Calculated properties

formula, system, theory, remark, result
"amorphous multicomponent oxide with In, Ga and Zn cations in a mole ratio of 2:3:1", "Ga atom (bonded to 4 O; 3.32 Å from the defect) at an O vacancy (charge +2; the missing O was bonded to 1 In, 2 Ga and 1 Zn; nearest metals Zn at 2.2 Å, Ga at 2.3 Å, Ga at 2.3 Å, In at 2.5 Å and Ga at 3.3 Å)", LAK on r2SCAN geometries, "such values missed their lab check; a learned potential made the glass; includes a lasting rearrangement of the glass; the sign means little, as η is near 1", ⁷¹Ga C_Q -15.4 MHz
amorphous In-Ga-Zn oxide (In:Ga:Zn = 3:2:1), "Ga atom (bonded to 5 O; 3.79 Å from the defect) at an O vacancy holding two H (charge 0; as two H on metals; the missing O was bonded to 2 In and 2 Ga; nearest metals Ga at 1.6 Å, Ga at 1.9 Å, In at 2.9 Å, In at 3.4 Å and In at 3.5 Å)", LAK on r2SCAN geometries, such values missed their lab check; a learned potential made the glass; includes a lasting rearrangement of the glass, ⁷¹Ga C_Q -18.0 MHz
amorphous Ga-Zn oxide (Ga:Zn = 2:1), "Ga atom (bonded to 4 O; to 5 O without the defect; 3.75 Å from the defect) at an O vacancy holding two H (charge 0; as two H on metals; the missing O was bonded to 2 Ga and 1 Zn; nearest metals Ga at 1.7 Å, Zn at 1.8 Å, Ga at 2.1 Å, Ga at 3.0 Å and Ga at 3.3 Å)", DFT-r2SCAN, such values missed their lab check; a learned potential made the glass, ⁷¹Ga C_Q 18.6 MHz; asymmetry ηQ of the quadrupole coupling tensor 0.73
amorphous InGaO_x (In/Ga = 3/1), "Ga atom (bonded to 4 O at 1.81 to 1.86 Å) (the highest in coupling of 3 such), defect-free, melt-quenched sample 7", LAK on r2SCAN geometries, such values missed their lab check; a learned potential made the glass, ⁷¹Ga C_Q 12.2 MHz
amorphous In-Ga oxide (In:Ga = 1:5), "Ga atom (bonded to 5 O; 3.34 Å from the defect) at an O vacancy holding one H (charge +1; as H on metal; the missing O was bonded to 3 Ga; nearest metals Ga at 1.9 Å, Ga at 2.1 Å, Ga at 2.4 Å, Ga at 3.4 Å and Ga at 3.6 Å)", LAK on r2SCAN geometries, such values missed their lab check; a learned potential made the glass; includes a lasting rearrangement of the glass, ⁷¹Ga C_Q 3.5 MHz
amorphous GaZnO_x (Ga/Zn = 5/1), "Ga atom (bonded to 5 O; 3.23 Å from the defect) at interstitial H (charge -1; as a hydroxyl; nearest metals Ga at 2.4 Å, Ga at 2.5 Å, Ga at 2.9 Å, Ga at 3.0 Å and Ga at 3.2 Å)", HSE06 on r2SCAN geometries, such values missed their lab check; a learned potential made the glass; metals trap two of the electrons; includes a lasting rearrangement of the glass, ⁷¹Ga C_Q 20.9 MHz
Ga2O3 in the amorphous phase, "Ga atom (bonded to 5 O; to 4 O without the defect; 3.53 Å from the defect) at interstitial H (charge -1; as H on metal; nearest metals Ga at 1.5 Å, Ga at 2.4 Å, Ga at 3.1 Å, Ga at 3.2 Å and Ga at 3.3 Å)", HSE06 on r2SCAN geometries, such values missed their lab check; a learned potential made the glass; usually not the lowest form at this charge, ⁷¹Ga C_Q -15.0 MHz
amorphous Ga-Zn oxide (Ga:Zn = 1:1), "Ga atom (bonded to 4 O; 3.19 Å from the defect) at an O vacancy (charge +2; the missing O was bonded to 2 Ga and 1 Zn; nearest metals Ga at 2.0 Å, Ga at 2.1 Å, Zn at 2.1 Å, Ga at 2.2 Å and Ga at 3.2 Å)", LAK on r2SCAN geometries, such values missed their lab check; a learned potential made the glass; includes a lasting rearrangement of the glass, ⁷¹Ga C_Q 20.4 MHz
amorphous In-Ga-Zn oxide (In:Ga:Zn = 1:4:1), "Ga atom (bonded to 5 O at 1.87 to 2.20 Å), defect-free, quenched sample 8", LAK on r2SCAN geometries, such values missed their lab check; a learned potential made the glass, ⁷¹Ga C_Q 22.4 MHz
"InGaZnO4 (amorphous, low density, 4.75 g/cm³)", "Ga atom (neighbours O at 1.83, 1.83 and 1.85 Å; H at 1.62 Å; nearest metal Ga at 2.97 Å; 1.62 Å from the defect) at an O vacancy holding two H (charge 0; as two H on metals; the missing O was bonded to 1 In and 3 Zn; nearest metals Zn at 1.8 Å, In at 1.9 Å, Zn at 2.0 Å, Zn at 3.2 Å and Zn at 3.2 Å)", HSE06 on r2SCAN geometries, "such values missed their lab check; a learned potential made the glass; includes a lasting rearrangement of the glass; the sign means little, as η is near 1", ⁷¹Ga C_Q -5.4 MHz; asymmetry ηQ of the quadrupole coupling tensor 0.86
amorphous GaZnO_x (Ga/Zn = 1/2), "Ga atom (bonded to 4 O; 3.04 Å from the defect) at an O vacancy (charge 0; the missing O was bonded to 1 Ga and 2 Zn; nearest metals Ga at 1.5 Å, Zn at 1.5 Å, Zn at 1.9 Å, Ga at 3.0 Å and Zn at 3.3 Å)", HSE06 on r2SCAN geometries, such values missed their lab check; a learned potential made the glass, ⁷¹Ga C_Q -8.5 MHz
amorphous In-Ga oxide (In:Ga = 1:2), "Ga atom (bonded to 4 O; 2.91 Å from the defect) at an O vacancy (charge 0; the missing O was bonded to 2 In and 1 Ga; nearest metals Ga at 1.4 Å, In at 2.1 Å, In at 2.5 Å, Ga at 2.9 Å and Ga at 3.3 Å)", LAK on r2SCAN geometries, such values missed their lab check; a learned potential made the glass, ⁷¹Ga C_Q -7.9 MHz
"amorphous multicomponent oxide with In, Ga and Zn cations in a mole ratio of 1:3:6", "Ga atom (bonded to 5 O; 3.46 Å from the defect) at an O vacancy (charge 0; the missing O was bonded to 4 Zn; nearest metals Zn at 1.6 Å, Zn at 1.8 Å, Zn at 1.9 Å, Zn at 2.6 Å and Ga at 3.5 Å)", LAK on r2SCAN geometries, such values missed their lab check; a learned potential made the glass, ⁷¹Ga C_Q -7.3 MHz
amorphous InGaO_x (In/Ga = 1/1), "Ga atom (bonded to 4 O; 3.67 Å from the defect) at an O vacancy holding one H (charge -1; as H on metal; the missing O was bonded to 2 In and 1 Ga; nearest metals Ga at 1.9 Å, In at 2.3 Å, In at 2.5 Å, In at 3.6 Å and Ga at 3.7 Å)", LAK on r2SCAN geometries, "such values missed their lab check; a learned potential made the glass; it may ionize in a larger cell; metals trap two of the electrons, and in HSE06 such forms are almost never as stable as charge +1", ⁷¹Ga C_Q 17.8 MHz
amorphous InGaO_x (In/Ga = 2/1), "Ga atom (bonded to 5 O; 3.99 Å from the defect) at an O vacancy (charge 0; the missing O was bonded to 4 In; nearest metals In at 1.6 Å, In at 2.2 Å, In at 2.2 Å, In at 2.6 Å and In at 3.6 Å)", LAK on r2SCAN geometries, such values missed their lab check; a learned potential made the glass, ⁷¹Ga C_Q -28.3 MHz
"amorphous multicomponent oxide with In, Ga and Zn cations in a mole ratio of 3:1:1", "Ga atom (bonded to 4 O at 1.82 to 1.98 Å), defect-free, melt-quenched sample 5", r2SCAN with semicore states, such values missed their lab check; a learned potential made the glass, ⁷¹Ga C_Q 28.2 MHz